Calculated properties

DFT (PBEsol) predicts that SrGaSiH in P3m1 (+2.4% biaxial strain in the (10-10) plane, other dimensions held) has a strain energy per atom of 7.301 meV per atom and an avg. in-plane stress (+ = tension) of 2.848 GPa.